{"compound": "BaCu4Ge2 (barium copper germanide)", "space_group": "R-3m", "system": "(0001) slab", "method": "RPBE", "remark": "on (0001), O next to Ba, H to Ba and Ge", "RPBE energy barrier for H2O dissociation from the molecularly adsorbed state [eV]": 0.28, "transition-state energy ETS for dissociative adsorption of H2O with the RPBE functional [eV]": -0.30, "RPBE energy of H2O fragments coadsorbed on neighboring sites [eV]": -1.39}
{"compound": "Hf6Ni16Ge7", "space_group": "Fm-3m", "system": "(110) surface", "method": "RPBE", "remark": "on the Hf2Ni8Ge3 side of (110), O next to Hf, H to Hf and Ni", "RPBE energy barrier for H2O dissociation from the molecularly adsorbed state [eV]": 0.27, "transition-state energy ETS for dissociative adsorption of H2O with the RPBE functional [eV]": -0.53}
{"compound": "La3V2N6 (lanthanum vanadium nitride)", "space_group": "I4/mmm", "system": "(001) slab", "method": "RPBE", "remark": "on (001), O next to La, H to La and N", "RPBE energy barrier for H2O dissociation from the molecularly adsorbed state [eV]": 0.11}